Calculated properties

| Crystal | Case | Method | Remark | Result |
|---|---|---|---|---|
| Ru(0001) (clean surface) | reaction [C2H5S]* + Ru(EtCp)2 → EtCp* + [C2H5S]Ru(EtCp) (Ru(EtCp)2 = bis(ethylcyclopentadienyl)ruthenium) at a full inhibitor layer of diethyl disulfide (bound by Et2S2 → 2 C2H5S*; 2.5 per nm²), slab cell with a surface area of 1.57 nm² | rev-vdW-DF2//r2SCAN+rVV10 | not checked against measurements; from a constrained structure, not a true saddle | transition-state energy referenced to the reactants at infinite separation 3.66 eV; activation energy from the adsorbed state 4.15 eV |
| aqueous conversion of [TaF(OH)4(H2O)] (octahedral, singlet) to [TaOF(OH)2(H2O)2] (octahedral, singlet) | H₂O(l) used to balance the equation | LC-ωPBE-D3(BJ)/SMD//B3LYP-D4 with no outer waters | not checked against measurements | ΔG⦵ at 25 °C 9.6 kJ mol⁻¹ |
| Tl-doped Ge (Fd-3m, 3.12 at.% substitutional Tl, 1.4×10²¹ cm⁻³) | periodic neutral impurities, r2SCAN lattice of the undoped host, spin-orbit coupling neglected, conduction band minimum taken at the L point | r²SCAN | not checked against measurements | E_v(doped) − E_v(undoped) for the lowest sublevel of the split edge -1.013 eV; spectral weight carried by the lowest component of the split valence band maximum 9 %; shift of the second-lowest VBM sublevel (doped − undoped) 0.266 eV; spectral weight of the second-lowest sublevel of the split valence band edge 88 % |
| a-InGaZnO4 cooled at a rate of 3 × 10¹² K/s | O atom (bonded to 1 In, 2 Ga and 1 Zn; to 1 In, 1 Ga and 1 Zn without the defect; 3.46 Å from the defect) at an O vacancy (charge +2; the missing O was bonded to 1 In, 1 Ga and 2 Zn; nearest metals Zn at 1.8 Å, Zn at 1.8 Å, Ga at 2.7 Å, In at 3.0 Å and Zn at 3.0 Å) | HSE06 on r2SCAN geometries | such values missed their lab check; a learned potential made the glass; includes a lasting rearrangement of the glass | C_Q(¹⁷O) -1.98 MHz |
| TiSi2(131) surface step SiF3I(ad) → SiF3(ad) + I(ad) (Strukturbericht C54, Si/Ti-terminated, cell edges a < b < c) | - | rev-vdW-DF2 | this method missed its lab check | activation energy from the adsorbed reactant 0.12 eV; transition-state energy relative to the gas-phase reactant -0.75 eV |
| pair of neutral Hg atoms in vacuum | head-on approach along the lowest potential curve found, at the stated c.m. energy | scalar-relativistic LDA | not checked against measurements | classical turning point at 1000 eV 0.803 Å; classical turning point at 3000 eV 0.602 Å |
| organosilicate glass (SiCOH) with two methyl groups to three Si (modelled as Si27C18O45H54) | reaction Si-CH3 + HF → Si-F + CH4 of one molecule with one Si-CH3 bond, at one 1.83 Å bond picked for a low transition state, with the attacked Si bonded to 3 O and 1 C, and the leaving C to 3 H and 1 Si at angles of 110°, 111° and 113° to the bond | PBE0-D3(BJ) on r2SCAN+rVV10 geometries | the same calculation in r2SCAN+rVV10 missed its lab check on reaction energies; the glass is a bond-switching model | energy of reaction (referenced to the free gas and pristine glass, with the byproduct desorbed to the gas phase, negative when favorable) -1.39 eV |
| surface reaction NH_ad → H_ad + N_ad on Mo(110) in the presence of 12.5 coadsorbed NH per nm² | lateral cell area: 1.12 nm² | r2SCAN+rVV10//rev-vdW-DF2 | the same calculation in rev-vdW-DF2 missed its lab check on clean surfaces' barriers | reverse E_a relative to isolated adsorbed products 1.67 eV; ΔE_TS relative to the clean surface (gas-phase reference for both) 1.17 eV |
| m-HfO2 (111) slab in vacuum (P21/c, 5 cation layers) | equilibrium in-plane lattice, per-area values based on the as-cut area, adsorbate-free | r2SCAN+rVV10 | not checked against measurements | surface energy per unit area (mean of both faces) 1.67 J m-2; energy with respect to the bulk monoclinic (P21/c) phase 505.5 meV per cation; magnitude of the vacuum-level step across the film 0.00 eV |
| monolayer MoS2 on a polar monolayer of α-In2Se3-type Ga2S3 | 2×2 on √3×√3 cells, rotated by 30°, the polar layer strained to fit, as the polar layer's dipole switches from away from MoS2 to toward it | rev-vdW-DF2 | not checked against measurements | energy change per unit area 0.74 meV Å⁻²; change in the electrostatic potential step ΔV (vacuum above minus vacuum below) 2.677 V; shift in mean atomic-site electrostatic potential of MoS2 with respect to that of the polar layer 1.300 V |
| gas-phase electron-impact dissociative ionization e + CH3Br → CH3⁺ + Br + 2e | - | PBE0-D3(BJ)//ωB97X-D3(BJ) | - | thermodynamic energy threshold E_thr at 0 K 12.93 eV |
| wurtzite ZnO | zinc vacancy, charge 0, spin 1, about Cs symmetry, nucleus: Zn with 4 O at 1.93 to 2.01 Å, 2.01 Å from the atom with the most spin, mean of 2 alike | HSE06 | the isotropic part lacks core polarization | smallest-magnitude principal value of the ⁶⁷Zn hyperfine tensor -6.88 MHz; intermediate-magnitude principal value of the ⁶⁷Zn hyperfine tensor -9.95 MHz; largest-magnitude principal value of the ⁶⁷Zn hyperfine tensor -10.3 MHz |
| a-Al2O3 slab with 7.2 surface OH per nm² | reaction [C4H7O2]* + Mo(CO)6 → [C4H7O2]Mo(CO)5* + CO at a full inhibitor layer of butanoic acid (bound by nPrCOOH + OH* → C4H7O2* + H2O; 4.5 per nm²), less one molecule per cell,, slab cell with a surface area of 1.11 nm² | HSE06-D3(BJ)//r2SCAN+rVV10 | not checked against measurements; an unconfirmed saddle; one patch of a glass that a learned potential made; the reference layer relaxed to a lower form; the slab has a lower form | transition-state energy referenced to the reactants at infinite separation 0.87 eV; activation energy from the adsorbed state 1.75 eV |
| aqueous conversion of [Pt(SO4)(H2O)3] (square planar, singlet, ligand bound by 1 sulfuryl O) to [Pt(SO4)(H2O)2] (square planar, singlet, ligand bound by 2 sulfuryl O) | balanced by liquid water; ligand, in any protonation state: sulfate | r2SCAN-D4/SMD//B3LYP-D4 with no outer waters | not checked against measurements | ΔG⦵ at 25 °C 10.3 kJ mol⁻¹ |
| substitutional Si on the Ru site of the Σ9(221)[1-10] symmetric tilt grain boundary in CsCl-type RuAl | solute concentration per unit boundary area: 1.25 nm⁻² | PBEsol | not checked against measurements | segregation energy from the same sort of site in bulk RuAl (negative if bound) at the most stable site -1.51 eV |
| bare W(110) slab | C atom (in C6H5CoO; bonded to O and Co, and to 3 W of the surface) of the adsorbed product of the step CoCp(CO)2 → Co(C5H5)(CO)* + CO*, surface concentration Γ = 0.88 nm⁻² | PBEsol ΔSCF on r2SCAN+rVV10 geometries | not checked against measurements; the product may have lower forms | C 1s BE shift with respect to C bonded to O and Co in CoCp(CO)2 vapor, with the adsorbate-free surface's WF added -3.22 eV |